Computed values

We ran transition-state theory on r2SCAN+rVV10 on the reaction O-[C3H9Si]* + MoO2Cl2 → O-MoOCl2(O[C3H9Si])* at a full inhibitor layer of (diethylamino)trimethylsilane (bound by SiMe3(NEt2) + H* → SiC3H9* + C4H11N; 2.8 per nm²) on amorphous SiO2 with 4.1 OH per nm² (1.45 nm² cell, gas at 10 Pa) (remark: not checked against measurements; one patch of a glass that a learned potential made; the slab has a lower form; with estimated vibrations) and found that its log10 of the prefactor of the reaction from the adsorbed state in s⁻¹ (400 °C) is 11.1 and its log10 of the rate constant of the reaction from the adsorbed state in s⁻¹ (400 °C) is 1.5. When the reaction [C2H3O2]* + AlMe3 → Me* + [C2H3O2]AlMe2* (AlMe3 = trimethylaluminium) at a full inhibitor layer of acetic acid (bound by AcOH → C2H3O2* + ½ H2; 7.6 per nm²), less one molecule per cell, on clean Ru(0001) (1.57 nm² slab cell, gas phase at 10 Pa) is calculated with transition-state theory on r2SCAN+rVV10 (remark: not checked against measurements; a higher saddle may lie on the way; an unconfirmed saddle; with estimated vibrations), the log10 of the prefactor of the reaction from the adsorbed state in s⁻¹ (250 °C) is 13.1 and the log10 of the rate constant of the reaction from the adsorbed state in s⁻¹ (250 °C) is 6.7. We ran transition-state theory on r2SCAN+rVV10 on the reaction Hf(NMe2)4 → Hf(NMe2)3* + NMe2* (Hf(NMe2)4 = tetrakis(dimethylamido)hafnium) at a full inhibitor layer of diethyl sulfide (bound by Et2S → C4H9S* + ½ H2; 2.7 per nm²) on clean Cu(111) (1.48 nm² slab cell, gas phase at 10 Pa) (remark: not checked against measurements; from a constrained structure, not a true saddle; the inhibitors move aside, over an unknown barrier; with estimated vibrations) and found that its log10 of the prefactor of the reaction from the adsorbed state in s⁻¹ (250 °C) is 9.9 and its log10 of the rate constant of the reaction from the adsorbed state in s⁻¹ (250 °C) is -2.0. When the reaction [C4H9O3P]H* + Mo(NtBu)2(NMe2)2 → [C4H9O3P]Mo(NtBu)2(NMe2)* + HNMe2 (Mo(NtBu)2(NMe2)2 = bis(tert-butylimido)bis(dimethylamido)molybdenum) at a full inhibitor layer of butylphosphonic acid (bound by BuPO3H2 → PC4H10O3* + ½ H2; 5.9 per nm²) on clean Mo(110) (1.54 nm² slab cell, gas phase at 10 Pa) is calculated with transition-state theory on r2SCAN+rVV10 (remark: not checked against measurements; from a constrained structure, not a true saddle; with estimated vibrations), the log10 of the prefactor of the reaction from the adsorbed state in s⁻¹ (250 °C) is 9.5 and the log10 of the rate constant of the reaction from the adsorbed state in s⁻¹ (250 °C) is -50.3. We ran transition-state theory on r2SCAN+rVV10 on the reaction [C6H5S]* + Ru(tmm)(CO)3 → [C6H5S]Ru(tmm)(CO)2* + CO (Ru(tmm)(CO)3 = tricarbonyl(trimethylenemethane)ruthenium) at a full inhibitor layer of benzenethiol (bound by PhSH + NH2* → C6H5S* + NH3; 3.4 per nm²) on a-Si3N4 with 4.3 NH2/nm² and 4.3 NH/nm² (1.16 nm² slab cell, gas phase at 10 Pa) (remark: not checked against measurements; a higher saddle may lie on the way; an unconfirmed saddle; its edge-sharing tetrahedra may be unusually reactive; one patch of a glass that a learned potential made; the slab has a lower form; with estimated vibrations) and found that its log10 of the prefactor of the reaction from the adsorbed state in s⁻¹ (250 °C) is 13.5 and its log10 of the rate constant of the reaction from the adsorbed state in s⁻¹ (250 °C) is -16.4. We ran transition-state theory on r2SCAN+rVV10 on the reaction O-H* + HfCl4 → O-HfCl3* + HCl at a full inhibitor layer of (dimethylamino)trimethylsilane (bound by SiMe3(NMe2) + H* → SiC3H9* + C2H7N; 2.8 per nm²) on Cu2O(100) with 5.6 bridging OH per nm² (a model of copper's native oxide) (1.43 nm² cell, gas at 10 Pa) (remark: not checked against measurements; from a constrained structure, not a true saddle; the products lie above the transition state; with estimated vibrations) and found that its log10 of the prefactor of the reaction from the adsorbed state in s⁻¹ (250 °C) is 12.5 and its log10 of the rate constant of the reaction from the adsorbed state in s⁻¹ (250 °C) is 2.4. We ran transition-state theory on r2SCAN+rVV10 on the reaction HfCp2Me2 → Hf(C5H5)2Me* + Me* (with further changes of bonds; HfCp2Me2 = bis(cyclopentadienyl)dimethylhafnium) on clean (001) surface of C54-type TiSi2 (1.57 nm² slab cell, gas phase at 10 Pa) (remark: this method missed its lab check on sticking probabilities; a lower path may exist; a lower, reacted state exists; the slab has a lower form; with estimated vibrations) and found that its log10 of the prefactor of the reaction from the adsorbed state in s⁻¹ (250 °C) is 10.8 and its log10 of the rate constant of the reaction from the adsorbed state in s⁻¹ (250 °C) is 4.1. When the reaction GeH4 → GeH3* + H* (with the H going to the surface's O) on amorphous Al2O3 with 7.2 OH per nm² (1.11 nm² cell, gas at 10 Pa) is calculated with transition-state theory on r2SCAN+rVV10 (remark: this method missed its lab check on sticking probabilities; includes a surface proton's move; one patch of a glass that a learned potential made; the slab has a lower form; with estimated vibrations), the log10 of the prefactor of the reaction from the adsorbed state in s⁻¹ (250 °C) is 12.8 and the log10 of the rate constant of the reaction from the adsorbed state in s⁻¹ (250 °C) is -1.6. We ran transition-state theory on r2SCAN+rVV10 on the reaction HfCp(NMe2)3 → C11H22HfN3* + H* (by C-H scission; HfCp(NMe2)3 = (cyclopentadienyl)tris(dimethylamido)hafnium) at a full inhibitor layer of benzotriazole (bound by benzotriazole → C6H5N3*; 2.0 per nm²) on clean W(110) (1.48 nm² slab cell, gas phase at 10 Pa) (remark: not checked against measurements; an unconfirmed saddle; with estimated vibrations) and found that its log10 of the prefactor of the reaction from the adsorbed state in s⁻¹ (250 °C) is 8.2 and its log10 of the rate constant of the reaction from the adsorbed state in s⁻¹ (250 °C) is -1.3. When the reaction [C5H7O2]* + MoO2Cl2 → Cl* + [C5H7O2]MoO2Cl* at a full inhibitor layer of acetylacetone (enol) (bound by Hacac + OH* → C5H7O2* + H2O; 2.0 per nm²) on OH-terminated amorphous TiO2 (4.1 OH nm⁻²) (1.46 nm² slab cell, gas phase at 10 Pa) is calculated with transition-state theory on r2SCAN+rVV10 (remark: not checked against measurements; from a constrained structure, not a true saddle; one patch of a glass that a learned potential made; the constraint may raise the top; the top lies beyond the product, and no barrier on the way was located; with estimated vibrations), the log10 of the prefactor of the reaction from the adsorbed state in s⁻¹ (400 °C) is 13.2. We ran transition-state theory on r2SCAN+rVV10 on the reaction MoO2Cl* + H2 → (MoO2Cl·H2)* (with its H-H bond parted) on hydroxylated monoclinic ZrO2(-111), with 4.5 bridging OH per nm², carrying the product of O-H* + MoO2Cl2 → O-MoO2Cl* + HCl (1.33 nm² slab cell, gas phase at 10 Pa) (remark: not checked against measurements; the precursor's own reaction is doubtful; with estimated vibrations) and found that its log10 of the prefactor of the reaction from the adsorbed state in s⁻¹ (250 °C) is 11.7 and its log10 of the rate constant of the reaction from the adsorbed state in s⁻¹ (250 °C) is -6.0. We ran transition-state theory on r2SCAN+rVV10 on the reaction N-H* + SiH3Cl → N-SiH3* + HCl on NH2/OH/NH-terminated amorphous Si2N2O (1.7, 3.4 and 3.4 groups/nm², respectively) (1.18 nm² slab cell, gas phase at 10 Pa) (remark: this method missed its lab check on sticking probabilities; its edge-sharing tetrahedra may be unusually reactive; one patch of a glass that a learned potential made; the saddle may be that of another motion; the slab has a lower form) and found that its log10 of the prefactor of the reaction from the adsorbed state in s⁻¹ (250 °C) is 11.2 and its log10 of the rate constant of the reaction from the adsorbed state in s⁻¹ (250 °C) is 5.3. When the reaction aniline → C6H6N* + H* (by C-H scission) on Co(0001), with a full layer of H in fcc hollows (0.84 nm² cell, gas at 10 Pa) is calculated with transition-state theory on r2SCAN+rVV10 (remark: this method missed its lab check on sticking probabilities; with estimated vibrations), the log10 of the prefactor of the reaction from the adsorbed state in s⁻¹ (250 °C) is 11.6 and the log10 of the rate constant of the reaction from the adsorbed state in s⁻¹ (250 °C) is -8.9. We ran transition-state theory on r2SCAN+rVV10 on the reaction Ru(tmm)(CO)3 → Ru(tmm)(CO)2* + CO* (Ru(tmm)(CO)3 = tricarbonyl(trimethylenemethane)ruthenium) at a full inhibitor layer of butanal (bound by butanal → C4H7O* + ½ H2; 5.6 per nm²), less one molecule per cell, on clean (100) surface of TiN (1.78 nm² slab cell, gas phase at 10 Pa) (remark: not checked against measurements; with estimated vibrations) and found that its log10 of the prefactor of the reaction from the adsorbed state in s⁻¹ (250 °C) is 11.3 and its log10 of the rate constant of the reaction from the adsorbed state in s⁻¹ (250 °C) is -11.8. When the reaction Si-H* + PH2(tBu) → Si-PH2* + isobutane (PH2(tBu) = (tert-butyl)phosphine) on H/Si(110) (1 H on each first-layer Si) (1.25 nm² slab cell, gas phase at 10 Pa) is calculated with transition-state theory on r2SCAN+rVV10 (remark: this method missed its lab check on sticking probabilities; from a constrained structure, not a true saddle; with estimated vibrations), the log10 of the prefactor of the reaction from the adsorbed state in s⁻¹ (250 °C) is 11.7 and the log10 of the rate constant of the reaction from the adsorbed state in s⁻¹ (250 °C) is -21.9. When the reaction [C2H3O2]* + Hf(NMe2)4 → NMe2* + [C2H3O2]Hf(NMe2)3* (Hf(NMe2)4 = tetrakis(dimethylamido)hafnium) at a full inhibitor layer of acetic acid (bound by AcOH + OH* → C2H3O2* + H2O; 4.1 per nm²), less one molecule per cell, on amorphous MoO3 with an OH density of 4.1 nm⁻², as a model of native Mo oxide (1.46 nm² slab cell, gas phase at 10 Pa) is calculated with transition-state theory on r2SCAN+rVV10 (remark: not checked against measurements; from a constrained structure, not a true saddle; its electronic state is in doubt; one patch of a glass that a learned potential made; the reference layer relaxed to a lower form; with estimated vibrations), the log10 of the prefactor of the reaction from the adsorbed state in s⁻¹ (250 °C) is 13.1 and the log10 of the rate constant of the reaction from the adsorbed state in s⁻¹ (250 °C) is 7.6. When the reaction [C5H7O2]* + Ru(tmm)(CO)3 → [C5H7O2]Ru(tmm)(CO)2* + CO (Ru(tmm)(CO)3 = tricarbonyl(trimethylenemethane)ruthenium) at a full inhibitor layer of acetylacetone (enol) (bound by Hacac + OH* → C5H7O2* + H2O; 3.1 per nm²), less one molecule per cell, on OH-terminated amorphous Ta2O5 (4.7 OH nm⁻²) (1.27 nm² slab cell, gas phase at 10 Pa) is calculated with transition-state theory on r2SCAN+rVV10 (remark: not checked against measurements; one patch of a glass that a learned potential made; the slab has a lower form; with estimated vibrations), the log10 of the prefactor of the reaction from the adsorbed state in s⁻¹ (250 °C) is 13.9 and the log10 of the rate constant of the reaction from the adsorbed state in s⁻¹ (250 °C) is -3.4. We ran transition-state theory on r2SCAN+rVV10 on the reaction Hf(NMe2)4 → HfC8H24N4(H)* (in which the surface's O-H bond parts, with what it took from the surface in brackets; Hf(NMe2)4 = tetrakis(dimethylamido)hafnium) at a full inhibitor layer of butylamine (bound by BuNH2 + OH* → C4H10N* + H2O; 4.2 per nm²), less one molecule per cell, on OH-terminated amorphous HfO2 (6.7 OH nm⁻²) (1.19 nm² slab cell, gas phase at 10 Pa) (remark: not checked against measurements; from a constrained structure, not a true saddle; one patch of a glass that a learned potential made; the top may be a constrained point on the way into the layer; with estimated vibrations) and found that its log10 of the prefactor of the reaction from the adsorbed state in s⁻¹ (250 °C) is 7.5 and its log10 of the rate constant of the reaction from the adsorbed state in s⁻¹ (250 °C) is -0.4. When the reaction O-H* + Ru(EtCp)2 → O-Ru(EtCp)* + EtCpH (Ru(EtCp)2 = bis(ethylcyclopentadienyl)ruthenium) at a full inhibitor layer of butanethiol (bound by BuSH + OH* → C4H9S* + H2O; 5.7 per nm²), less one molecule per cell, on wurtzite CoO(0001) with 5.7 bridging OH per nm² (a model of cobalt's native oxide) (1.40 nm² cell, gas at 10 Pa) is calculated with transition-state theory on r2SCAN+rVV10 (remark: not checked against measurements; a structure isn't fully relaxed; from a constrained structure, not a true saddle; with estimated vibrations), the log10 of the prefactor of the reaction from the adsorbed state in s⁻¹ (250 °C) is 13.3 and the log10 of the rate constant of the reaction from the adsorbed state in s⁻¹ (250 °C) is -46.4. When the reaction SnCl4 → SnCl3* + Cl* on germanium (100) surface, 2×1 dimer reconstruction, with one hydrogen atom on each dimer atom (1.28 nm² slab cell, gas phase at 10 Pa) is calculated with transition-state theory on r2SCAN+rVV10 (remark: this method missed its lab check on sticking probabilities; a lower path may exist; with estimated vibrations), the log10 of the prefactor of the reaction from the adsorbed state in s⁻¹ (250 °C) is 12.3 and the log10 of the rate constant of the reaction from the adsorbed state in s⁻¹ (250 °C) is -2.0.